brookite TiO2(100) (Pbca, free-standing slab, 3 cation layers), 9.2 x 5.4 x 5.1 Å reference cell for hkl, uncovered surfaces; PBEsol on r²SCAN+rVV10 geometries (remark: not checked against measurements; these methods wrongly put other TiO2 phases below rutile); energy difference ΔE relative to the bulk tetragonal rutile (P42/mnm) phase 532.9 meV per cation; total energy of the uncleaved crystal relative to that of bulk rutile (space group P42/mnm) -41.9 meV per cation